Task: estimate the r2SCAN meta-GGA result for TaRh2Pt3 (No. 70).
Answer: formation energy per atom -0.48 eV atom⁻¹